Computed values

[PBEsol] platinum (Pt) [Fm-3m, no. 225], V_Pt-mediated W_Pt diffusion, path: the lowest for long-range travel (remark: a rival form or path lies close; it may have changed its form; this method missed its lab check): lowest migration barrier over all orientations under +2% biaxial strain in the (111) plane = 2.772 eV